First-principles data

At the PBEsol level, B2 TiRu in Pm3̄m shows a DOS near EF (about ±0.2 eV) of 0.254 states/eV per atom and a Fermi-surface average of vF of 7.358 10⁵ m/s.
At the PBEsol level, orthorhombic AlBNSb in Pmm2 shows a DOS near EF (about ±0.2 eV) of 0.252 states/eV per atom and a Fermi-surface average of vF of 7.176 10⁵ m/s.
At the PBEsol level, rhombohedral Hf₅CN₄ in R3̄m (+1.5% biaxial strain in the (0001) plane) shows a DOS near EF (about ±0.2 eV) of 0.294 states/eV per atom.
According to r²SCAN+rVV10, hexagonal TaSTe in P6̄m2 has a DOS near EF (about ±0.2 eV) of 1.101 states/eV per atom.